Simulation summary

a free-standing HfO2 slab (parent phase: polar orthorhombic Pca21, orientation: (111), cation layers: 5) (bulk P along [001], H2O surface density of 5 per 45 Å² on each of the two faces) was studied in r2SCAN+rVV10 (remark: not checked against measurements), where its effective coordination number in cation layer 1, counted from the positively polarized surface equals 6.4, its effective coordination number in cation layer 2, counted from the positively polarized surface equals 6.5, its effective coordination number in cation layer 3, counted from the positively polarized surface equals 6.6, its effective coordination number in cation layer 4, counted from the positively polarized surface equals 6.6 and its effective coordination number in cation layer 5, counted from the positively polarized surface equals 6.6.
a free-standing (-101) slab of monoclinic (P21/c) ZrO2 with 8 cation layers (HF coverage of 3 per 35 Å² on each side) was studied in r2SCAN+rVV10 (remark: not checked against measurements), where its ECN of cation layer 1 from each surface, averaged over the two sides equals 6.4, its ECN of cation layer 2 from each surface, averaged over the two sides equals 6.5, its ECN of cation layer 3 from each surface, averaged over the two sides equals 6.6 and its ECN of cation layer 4 from each surface, averaged over the two sides equals 6.7.
a free-standing (-111) slab of monoclinic (P21/c) Hf0.5Zr0.5O2 with 5 cation layers (alternate-plane Hf/Zr ordering, with in-plane lattice relaxation, areas of the bulk-truncated slab, bare surfaces) was studied in r2SCAN+rVV10 (remark: not checked against measurements), where its ECN of cation layer 1 from each surface, averaged over the two sides equals 5.9, its ECN of cation layer 2 from each surface, averaged over the two sides equals 6.8 and its ECN of cation layer 3 from each surface, averaged over the two sides equals 6.8.